DFT results

r2SCAN ΔSCF predicts that the nearest metal to an H on metal at interstitial H (charge -1) in a-InZnO (In:Zn = 1:2) (remark: not checked against measurements; a learned potential made the glass; without the cell's charged background, about 0.2 eV higher per unit of positive charge; some sites may ionize in a larger cell; some sites aren't minima in HSE06; some sites include a lasting rearrangement of the glass; most sites probably have a lower form) has a ΔE_B(Zn 2p) relative to the Zn average in the defect-free film (mean of 7 sites where the atom is Zn) of 0.09 eV, a minimum Zn 2p core-level shift (CLS) across 7 Zn sites, referenced to the mean Zn binding energy in the defect-free film of -0.35 eV and a shift in Zn 2p core-electron binding energy (ΔCEBE) from the Zn average of the film without defects, maximum of 7 zinc sites of 0.30 eV.